Formula, Method, "Ni-F distance (new bond, first product) [Å]", "Ni-F Mayer BO (bond formed, product 1)", Hirshfeld partial charge on the Ni atom of the first product [e], new Si–C bond length in the second product [Å], Si–C Mayer bond order in the second product (new bond), Si Hirshfeld charge (product 2) [e]
the gas-phase ligand exchange Ni(CH2CHCH2)Cp + SiF4 → NiCpF + SiF3CH2CHCH2, ωB97X-D3(BJ), 1.76, 0.82, 0.34, 1.84, 1.10, 0.58